{"formula": "MgZn2Se3", "sg": "Cc", "xc": "a photovoltaic cell's simulation (drift-diffusion, with HSE06's gap and AMSET on r2SCAN's bands)", "cell efficiency under the laser at 450 nm [%]": 64.0, "fill factor under the laser at 450 nm [%]": 84, "short-circuit current per watt under the laser at 450 nm [mA/W]": 345, "open-circuit voltage under the laser at 450 nm [V]": 2.20}
{"formula": "lithium selenoindate", "sg": "Pmc21, #26", "xc": "a photovoltaic cell's simulation (drift-diffusion, with HSE06's gap and AMSET on r2SCAN's bands)", "cell efficiency under the laser at 450 nm [%]": 54.4, "fill factor under the laser at 450 nm [%]": 86, "short-circuit current per watt under the laser at 450 nm [mA/W]": 355, "open-circuit voltage under the laser at 450 nm [V]": 1.78}
{"formula": "TeS7", "sg": "P21/c, #14", "case": "light: 450, lifetime: 1, gap: HSE06, bands: semilocal, shift: -0.3", "xc": "a photovoltaic cell's simulation (drift-diffusion from r2SCAN+rVV10 and HSE06, with an input set by hand)", "remark": "with an input set by hand", "cell efficiency under the laser at 450 nm [%]": 50.1, "open-circuit voltage under the laser at 450 nm [V]": 1.69, "short-circuit current per watt under the laser at 450 nm [mA/W]": 347, "fill factor under the laser at 450 nm [%]": 85}